{"compound": "Fe4MnCrAs2(100)", "space_group": "Amm2", "method": "learned potential, on a structure that it relaxed and DFT didn't", "machine-learning force field (MLFF) adsorption energy ΔE_ads of H at a geometry relaxed only with the MLFF [eV]": -0.62}